Computed values

The reaction Ge-H* + ZrCp(NMe2)3 → Ge-Zr(C5H5)(NMe2)2* + HNMe2 (ligand exchange on a hydrogen-ended surface) on Ge(100)-(2×1):H, one H per surface dimer atom (1.28 nm² cell) was studied in transition-state theory on r2SCAN+rVV10 (remark: not checked against measurements; a lower path may exist), where its log k (base 10, s⁻¹) referenced to the adsorbed state, T = 100 °C equals 10.2, its log k (base 10, s⁻¹) referenced to the adsorbed state, T = 200 °C equals 10.7, its log k (base 10, s⁻¹) referenced to the adsorbed state, T = 300 °C equals 11.1 and its log k (base 10, s⁻¹) referenced to the adsorbed state, T = 400 °C equals 11.3.
The etch step (*N)2(*NH)Si(OH) + H2O(g) + NH3(g) → (*N)(*NH)Si(OH)2 + *NH + NH3(g) (H2O breaking the Si-N back bond (to *N), with NH3 as the proton's relay) on NH2/NH-terminated β-Si3N4(0001) (6.0 NH2/nm², 6.0 NH/nm²) (1.50 nm² cell) was studied in transition-state theory on rev-vdW-DF2//r2SCAN+rVV10 (remark: r2SCAN+rVV10 missed its lab check on barriers), where its decadic logarithm of the barrier-crossing rate constant in s⁻¹ from the adsorbed state at 25 °C equals -26.8, its decadic logarithm of the barrier-crossing rate constant in s⁻¹ from the adsorbed state at 250 °C equals -10.4 and its decadic logarithm of the barrier-crossing rate constant in s⁻¹ from the adsorbed state at 600 °C equals -1.6.
The etch step *Ga + *OH + HCl(g) → *Ga-Cl + H2O(g) (HCl turning OH into H2O) on GaAs(110) with OH singly bound to each top Ga and H singly bound to each top As (1.35 nm² cell) was studied in transition-state theory on HSE06-D3(BJ)//r2SCAN+rVV10 (remark: not checked against measurements; a higher saddle may lie on the way; the saddle covers only a later part of the step; the surface is metastable, as it has a lower form), where its log10 of the rate constant of crossing the barrier in s⁻¹ from the start of the path, 25 °C equals 10.8, its log10 of the rate constant of crossing the barrier in s⁻¹ from the start of the path, 250 °C equals 11.6 and its log10 of the rate constant of crossing the barrier in s⁻¹ from the start of the path, 600 °C equals 12.1.
The reaction O-TiCl3* + H2O → O-TiCl2(OH)* + HCl (co-reactant's ligand exchange; following O-H* + TiCl4 → O-TiCl3* + HCl; the grafted Ti is bonded to one O and one OH of the surface) on OH-covered a-HfO2 with 6.7 OH sites per nm² (1.19 nm² cell) was studied in transition-state theory on HSE06-D3(BJ)//r2SCAN+rVV10 (remark: r2SCAN+rVV10 missed its lab check on barriers; one patch of a glass that a learned potential made; the products lie above the transition state), where its decadic logarithm of the unimolecular rate constant (s⁻¹) for reaction of the adsorbed complex at 300 °C equals 8.0 and its decadic logarithm of the unimolecular rate constant (s⁻¹) for reaction of the adsorbed complex at 400 °C equals 8.6.
The reaction O-Zr(NEtMe)3* → O-ZrH(NEtMe)2* + MeN=CHMe (β-hydride elimination; following O-H* + Zr(NEtMe)4 → O-Zr(NEtMe)3* + HNEtMe; the grafted Zr is bonded to one O and one OH of the surface) on α-cristobalite SiO2(101) with a single-silanol density of 4.9 nm⁻² (1.63 nm² cell) was studied in transition-state theory on rev-vdW-DF2//r2SCAN+rVV10 (remark: not checked against measurements; the products lie above the transition state), where its log₁₀ k at 100 °C (barrier crossing, k in s⁻¹) equals -5.9, its log₁₀ k at 200 °C (barrier crossing, k in s⁻¹) equals -2.0, its log₁₀ k at 300 °C (barrier crossing, k in s⁻¹) equals 0.6 and its log₁₀ k at 400 °C (barrier crossing, k in s⁻¹) equals 2.4.
The reaction H* + H* → H2(g) (recombinative desorption) at neighbouring atoms of two dimers in one row (Si-H and Si-H) on Si-topped Ge(001)-2×1 under H coverage (2.56 nm² cell) was studied in transition-state theory on rev-vdW-DF2//r2SCAN+rVV10 (remark: r2SCAN+rVV10 missed its lab check on barriers), where its log10 k (k in s⁻¹) at 300 °C equals -3.7, its log10 k (k in s⁻¹) at 400 °C equals -1.1 and its log10 k (k in s⁻¹) at 500 °C equals 0.9.
The ligand transfer O* + Hacnac → O-H* + acnac* (acnac = 4-iminopent-2-en-2-olate), which hands acnac to a top Ti atom (originally bonded to 5 O) on clean TiO2(110) (rutile) (1.15 nm² cell) was studied in transition-state theory on rev-vdW-DF2//r2SCAN+rVV10 (remark: not checked against measurements; sensitive to the slab's thickness), where its common logarithm of the elementary-step rate constant in s⁻¹ at 150 °C, referenced to the adsorbed state equals 7.2, its common logarithm of the elementary-step rate constant in s⁻¹ at 250 °C, referenced to the adsorbed state equals 8.3 and its common logarithm of the elementary-step rate constant in s⁻¹ at 350 °C, referenced to the adsorbed state equals 9.0.
Within transition-state theory on r2SCAN+rVV10, the etch step (*O)SiF3 + HCl(g) → *OH + SiClF3(g) (HCl breaking the last Si-O back bond; once the site has reacted with 2 HF; the site also has a dative bond to *NH2) on amorphous Si2N2O terminated with 1.7 NH2, 3.4 OH and 3.4 NH groups per nm² (at the Si that starts bonded to F at 1.64, F at 1.64, F at 1.67, N at 1.75 and O at 1.77 Å, whose 1.77 Å bond breaks, 1.18 nm² cell) (remark: this method missed its lab check on barriers; a higher saddle may lie on the way; a proton is already shared or passed in the adsorbed state; its edge-sharing tetrahedra may be unusually reactive; one patch of a glass that a learned potential made; one site of one small amorphous model; other bonds change too; the reference surface relaxed to a lower form; the surface is metastable, as it has a lower form) is found to have a decadic logarithm of the barrier-crossing rate constant in s⁻¹ from the adsorbed state at 25 °C of -33.9, a decadic logarithm of the barrier-crossing rate constant in s⁻¹ from the adsorbed state at 250 °C of -13.7 and a decadic logarithm of the barrier-crossing rate constant in s⁻¹ from the adsorbed state at 600 °C of -2.8.
The reaction Sb(CH3)3(g) → Sb(CH3)2* + CH3* (dissociative adsorption; Sb(CH3)2 goes to the Si rest atom and CH3 to the Si adatom) at an adatom and the nearest rest atom (bare Si and bare Si) on clean silicon (111) surface with a 2×2 array of adatoms (1.54 nm² cell) was studied in transition-state theory on rev-vdW-DF2//r2SCAN+rVV10 (remark: r2SCAN+rVV10 missed its lab check on barriers; a spin crossing wasn't calculated; the path was followed in a higher electronic state; the surface has already gained unpaired spins), where its log k (base 10, s⁻¹) referenced to the adsorbed state, T = 400 °C equals 7.3, its log k (base 10, s⁻¹) referenced to the adsorbed state, T = 600 °C equals 8.6, its log k (base 10, s⁻¹) referenced to the adsorbed state, T = 800 °C equals 9.4 and its log k (base 10, s⁻¹) referenced to the adsorbed state, T = 1000 °C equals 10.0.
Within transition-state theory on RPBE//r2SCAN+rVV10, the reaction C2H5* + H* → C2H6(g) (recombinative desorption) at two top atoms that face each other across a trough (In-C2H5 and N-H) on otherwise clean (10-10)-oriented InN surface (1.61 nm² cell) (remark: r2SCAN+rVV10 missed its lab check on barriers; this method's largest rise lies between other states) is found to have a log10 of the rate constant in s⁻¹ from the start of the path at 400 °C of 1.4, a log10 of the rate constant in s⁻¹ from the start of the path at 550 °C of 3.5 and a log10 of the rate constant in s⁻¹ from the start of the path at 700 °C of 5.0.
Within transition-state theory on rev-vdW-DF2//r2SCAN+rVV10, the reaction N-H* + Ti(OiPr)4 → N-Ti(OiPr)3* + iPrOH (first ligand exchange) on AlN(10-10), with one NH2 on each top Al and one H on each top N (0.93 nm² cell) (remark: r2SCAN+rVV10 missed its lab check on barriers; crowded by its periodic images; the products lie above the transition state) is found to have a decadic logarithm of the unimolecular rate constant (s⁻¹) for reaction of the adsorbed complex at 100 °C of 3.1, a decadic logarithm of the unimolecular rate constant (s⁻¹) for reaction of the adsorbed complex at 200 °C of 5.0, a decadic logarithm of the unimolecular rate constant (s⁻¹) for reaction of the adsorbed complex at 300 °C of 6.2 and a decadic logarithm of the unimolecular rate constant (s⁻¹) for reaction of the adsorbed complex at 400 °C of 7.1.
The ligand transfer F* + AlCl3 → Cl* + AlFCl2, which hands Cl to a top Al atom (originally bonded to 2 O and 2 F) on amorphous Al2O3 (7.2 F nm⁻²) (1.11 nm² cell) was studied in transition-state theory on RPBE//r2SCAN+rVV10 (remark: r2SCAN+rVV10 missed its lab check on barriers; one patch of a glass that a learned potential made; the barrier may be largely the molecule's release from another site; the products lie above the transition state; the surface is metastable, as it has a lower form), where its common logarithm of the elementary-step rate constant in s⁻¹ at 150 °C, referenced to the adsorbed state equals 1.7, its common logarithm of the elementary-step rate constant in s⁻¹ at 250 °C, referenced to the adsorbed state equals 3.8 and its common logarithm of the elementary-step rate constant in s⁻¹ at 350 °C, referenced to the adsorbed state equals 5.1.
The reaction S-H* + SiH3(NiPr2) → S-SiH3* + HNiPr2 (first ligand exchange) on zinc-blende ZnS(110) at full H2S coverage (one per top Zn), one third dissociatively adsorbed as SH and H (1.22 nm² cell) was studied in transition-state theory on ωB97M-V//r2SCAN+rVV10 (remark: r2SCAN+rVV10 missed its lab check on barriers; a barrierless path may exist; a lower path may exist; the products lie above the transition state; the reference surface relaxed to a lower form), where its log k (base 10, s⁻¹) referenced to the adsorbed state, T = 100 °C equals 5.1, its log k (base 10, s⁻¹) referenced to the adsorbed state, T = 200 °C equals 6.6, its log k (base 10, s⁻¹) referenced to the adsorbed state, T = 300 °C equals 7.5 and its log k (base 10, s⁻¹) referenced to the adsorbed state, T = 400 °C equals 8.2.
Within transition-state theory on HSE06-D3(BJ)//r2SCAN+rVV10 with a ωB97M-V cluster correction, the reaction O-H* + TiCl4 → O-TiCl3* + HCl (first ligand exchange) on OH-saturated 4H-SiC(0001) surface, one OH per top Si (0.98 nm² cell) (remark: r2SCAN+rVV10 missed its lab check on barriers; a higher saddle may lie on the way; on the hexagonally stacked one of this polytype's two terraces) is found to have a decadic logarithm of the unimolecular rate constant (s⁻¹) for reaction of the adsorbed complex at 300 °C of 4.4 and a decadic logarithm of the unimolecular rate constant (s⁻¹) for reaction of the adsorbed complex at 400 °C of 5.3.
Within transition-state theory on HSE06-D3(BJ)//r2SCAN+rVV10, the reaction F* + H* → HF(g) (recombinative desorption) at two top atoms that face each other across a trough (Ge-F and Sn-H) on Ge(110) surface with its remaining dangling bonds terminated by H (1.36 nm² cell) (remark: r2SCAN+rVV10 missed its lab check on barriers; the products lie above the transition state) is found to have a log10 k (k in s⁻¹) at 300 °C of 2.3, a log10 k (k in s⁻¹) at 400 °C of 3.9 and a log10 k (k in s⁻¹) at 500 °C of 5.0.
The reaction SiH2Cl2 → SiH2Cl* + Cl* (dissociative adsorption) on clean rhenium (0001) surface (1.05 nm² cell) was studied in transition-state theory on RPBE//r2SCAN+rVV10 (remark: r2SCAN+rVV10 missed its lab check on barriers; a lower path may exist), where its log k (base 10, s⁻¹) referenced to the adsorbed state, T = 100 °C equals 8.3, its log k (base 10, s⁻¹) referenced to the adsorbed state, T = 200 °C equals 9.3, its log k (base 10, s⁻¹) referenced to the adsorbed state, T = 300 °C equals 10.0 and its log k (base 10, s⁻¹) referenced to the adsorbed state, T = 400 °C equals 10.5.
Within transition-state theory on HSE06-D3(BJ)//r2SCAN+rVV10, the reaction Zn(C2H5)2(g) → ZnC2H5* + C2H5* (dissociative adsorption) at the two atoms of one dimer (bare As and bare As) on clean InAs(001)-β2(2×4) (the dimer is a top one, 2.96 nm² cell) (remark: r2SCAN+rVV10 missed its lab check on barriers; a lower path may exist) is found to have a log k (base 10, s⁻¹) referenced to the adsorbed state, T = 400 °C of 1.4, a log k (base 10, s⁻¹) referenced to the adsorbed state, T = 550 °C of 3.5 and a log k (base 10, s⁻¹) referenced to the adsorbed state, T = 700 °C of 4.9.
The reaction SiH3* → SiH2* + H* (decomposition of an adsorbed fragment; the group's H moves to a surface C atom that is two bonds from its site) at two neighbouring top atoms (C-SiH3 and bare C) on otherwise H-covered diamond(111) (0.88 nm² cell) was studied in transition-state theory on RPBE//r2SCAN+rVV10 (remark: r2SCAN+rVV10 missed its lab check on barriers), where its log₁₀ k at 700 °C (barrier crossing, k in s⁻¹) equals 10.6, its log₁₀ k at 900 °C (barrier crossing, k in s⁻¹) equals 11.0 and its log₁₀ k at 1100 °C (barrier crossing, k in s⁻¹) equals 11.3.
The ligand transfer O* + BF3 → O-BF2* + F*, which hands F to a top Ga atom (originally bonded to 3 O) on clean β-Ga2O3(010) (1.37 nm² cell) was studied in transition-state theory on RPBE//r2SCAN+rVV10 (remark: not checked against measurements; the surface is metastable, as it has a lower form), where its common logarithm of the elementary-step rate constant in s⁻¹ at 150 °C, referenced to the adsorbed state equals 11.6, its common logarithm of the elementary-step rate constant in s⁻¹ at 250 °C, referenced to the adsorbed state equals 11.9 and its common logarithm of the elementary-step rate constant in s⁻¹ at 350 °C, referenced to the adsorbed state equals 12.1.